First-principles data

| Compound | Symmetry | System | Method | Result | measured |
|---|---|---|---|---|---|
| Nb2Mn3Ge | P63/mmc | - | r2SCAN | largest atomic moment 2.90 μB; magnetisation 0.00 T; size of the spin polarisation at Fermi level 0.00 %; lead of parallel spins over the best other order -125 meV per magnetic atom | - |
| Li2O | Fm-3m | - | AFQMC on cohesion (with the RPA's size correction) | cohesive energy by AFQMC 4.03 eV per atom; share of the cohesive energy that comes from correlation 34 % | cohesive energy 278.83 kcal/mol (single crystal, atomization enthalpy at 298.15 K) |
| Cd2Zn5FeSnS9 | Cm | - | r2SCAN | density 4.37 g/cm³; energy above competing phases 53 meV/atom; cohesive energy 3.23 eV/atom | - |
| AlO₄P | Pnma | - | DD-r2SCANH | theoretical band gap 10.4 eV | AlO4P (phase not stated): optical gap 8.1 eV |
| AuInO₅Zn₃ (112̄0) | P3m1 | - | r2SCAN | ionization potential 5.0 eV | - |
| HfInN₃Zn | P3m1 | - | r2SCAN | net magnetic moment 0.0 μB per atom | - |
| Cr₃O₈ | C2/m | - | r2SCAN+U+rVV10 | largest atomic moment 1.63 μB; magnetisation 0.00 T; lead of parallel spins over the best other order -2 meV per magnetic atom | - |
| Cr₂O₈Zn₃ | Cmce | - | r2SCAN+U | net magnetic moment 0.2 μB per atom | - |
| BiCl₈Sb | P1̄ | - | HSE06 | theoretical least direct gap 3.06 eV | - |
| BiO₅SiTi | P1̄ | - | r2SCAN+U+rVV10 | formation energy -2.6 eV per atom | - |
| AlO₄Y₂ | I4/mmm | - | r2SCAN | formation energy -3.3 eV per atom | - |
| CoMn₂O₅ | Pm | - | r2SCAN+U | density 5.18 g/cm³; energy above competing phases 14 meV/atom | - |
| As₄Cl₂O₁₂Sr₃ | P3̄ | - | HSE06 | theoretical band gap 5.3 eV | - |
| AcO₃Ru | Pm3̄m | double counting: following, kelvin: 600 | r2SCAN+DMFT at 600 K | magnetic ions' share of the states at the poorer edge of the gap by DMFT, taken as 0 if there is no gap or a wide band sets it 0.00 % | - |
| NaLiCuOF2 | P1 | - | r2SCAN | formation energy -2.2 eV per atom | - |
| Cu₅O₄Sc | P2₁/c | - | r2SCAN | volume 13 Å³ per atom | - |